Calculated properties

Within PBE0, 4H-Ge (biaxially strained by +2.25% in the (0001) plane) (remark: doubtful: the step to a band edge, which was taken from another method's bands, may not hold here) is found to have a calculated band gap of 0.35 eV.
Zr2Sn2SSe7 (Cm) was studied in DFT-LDA (remark: doubtful), where its N(E) within ~0.4 eV of E_F equals 0.268 states/eV per atom.
Within r2SCAN meta-GGA, SrPbTi2O6 (P4/mmm) (+2% biaxial strain in the (001) plane, other dimensions held) (remark: doubtful) is found to have an electron band mass of 0.70 m_e.
CsCuZrN2 (P-4m2) was studied in DFT (PBEsol), where its calculated band gap equals 0.48 eV.
Co10Pd5Ni (Pm, no. 6) was studied in SevenNet-0 (machine-learned potential) (remark: without LO-TO splitting), where its highest phonon wavenumber at q = 0 (without LO–TO splitting) equals 246 cm⁻¹.
TlInBi2F8 (Cm, no. 8) was studied in HSE06@PBE, where its calculated direct gap E_g,dir equals 4.540 eV.
Within r2SCAN meta-GGA, FeIr3Ni3Ge (P4mm, no. 99) (remark: not the ground state; doubtful: it includes the strain energy of another functional's geometry) is found to have a formation enthalpy of -0.08 eV/atom.
Th5Sb3 (P63/mcm) was studied in r2SCAN+D3(BJ)-ATM, where its atomic volume equals 30.4 Å3/atom.
rock-salt YSe (Fm-3m, no. 225) was studied in r2SCAN meta-GGA, where its N(E) within ~0.2 eV of E_F equals 0.495 states/eV per atom, its average Fermi velocity equals 8.569 10⁵ m/s, its G_VRH equals 35.32 GPa, its Young's modulus (Voigt–Reuss–Hill average) equals 93.00 GPa, its elastic constant C11 equals 204.7 GPa and its elastic constant C12 equals 24.36 GPa.
Within MACE-MPA-0 (machine-learned potential), Cu3Ni (Pm-3m, no. 221) is found to have an aggregate compressional wave velocity V_P of 4.891 km s⁻¹, a transverse wave speed c_T in a polycrystalline solid of 2.477 km s⁻¹ and a θ_D from elastic constants of 363.9 K.
Sn4S5SeTe2 (Cm, no. 8) was studied in PET-OMAD-S (machine-learned potential), where its bulk modulus K equals 34 GPa.
TiSn3S4Se4 (P3m1) was studied in PBE+D3(BJ), where its calculated direct gap E_g,dir equals 0.323 eV.